Task: estimate the transition-state theory with Eckart tunneling on r²SCAN-D4//ωB97X-D3(BJ) result for the protonolysis reaction TiF4(g) + CH3OH(g) → Ti(CH3O)F3(g) + HF(g) (remark: the same calculation in ωB97M-V missed its lab check on rates).
Answer: log10 of the rate constant in cm³ molecule⁻¹ s⁻¹ (100 °C, high-pressure limit) -14.9, log10 of the rate constant in cm³ molecule⁻¹ s⁻¹ (200 °C, high-pressure limit) -14.6, log10 of the rate constant in cm³ molecule⁻¹ s⁻¹ (300 °C, high-pressure limit) -14.4 and log10 of the rate constant in cm³ molecule⁻¹ s⁻¹ (400 °C, high-pressure limit) -14.2